[ωB97M-V/SMD//B3LYP-D4] the aqueous cleavage of the Ti-O bond of Ti(OSiH3)2(OH)-OSiH3 (a cluster model of a silicate of Ti) by HF with H3O⁺, 3 further explicit waters, etchant at 1 mol/L, its parts already together, a path on which the metal first binds the new group (remark: this method missed its lab check; includes the metal's uptake of water; the metal may hold too few waters; forms with a further bridge, which can be much lower, were left out): Gibbs energy of the reactant complex relative to the separated reactants (25 °C) = -14.5 kJ/mol, Gibbs energy of the first transition state relative to the separated reactants (Ti-F forms and H transfer, 25 °C) = 6.5 kJ/mol, Gibbs energy of the first intermediate relative to the separated reactants (with the bond whole and a new group other than water on the metal, 25 °C) = -24.3 kJ/mol, Gibbs energy of the second intermediate relative to the separated reactants (with the bond whole and a new group other than water on the metal, 25 °C) = -35.4 kJ/mol, Gibbs energy of the third transition state relative to the separated reactants (Ti-O breaks, 25 °C) = 2.1 kJ/mol, Gibbs energy of the product complex relative to the separated reactants (25 °C) = -37.0 kJ/mol